Computed values

| formula | symmetry | case | functional | remark | result |
|---|---|---|---|---|---|
| zinc blende BP | F-43m, #216 | Ba_B | DFT-HSE06 | this charge state isn't settled | distance from the Ba atom to its nearest neighbour, P (charge +2) 2.54 Å; displacement of the Ba atom from the lattice site (charge +2) 0.57 Å |
| ordered Ga0.25Al0.75P | P-43m, #215 | Ba_Ga, atomically ordered alloy | DFT-r2SCAN | this charge state isn't settled | distance from the Ba atom to its nearest neighbour, P (charge +1) 2.80 Å; displacement of the Ba atom from the lattice site (charge +1) 0.83 Å |